Simulation summary

- gaseous Hf(OiPr)4⁻, doublet, anion of: tetraisopropoxohafnium: ωB97X-D3(BJ) (remark: the ion is at best metastable) length of the shortest bond between central Hf and ligand O 2.013 Å, longest center-to-ligand Hf–O distance 2.037 Å, smallest ∠(O–Hf–O) 88 degrees, largest angle subtended at Hf by two O atoms 177 degrees